At the r²SCAN level, Ba2IrAu (P21/m) shows a bulk modulus of 38 GPa.
At the r2SCAN+D4 level, TiW5 (Cmmm) shows a bulk modulus of 283 GPa.
According to r²SCAN, RbLa2Ti2NbO10 (P4mm) has a bulk modulus of 96 GPa.
At the r²SCAN level, Ca4Al6O13 (I-43m) shows a bulk modulus of 101 GPa.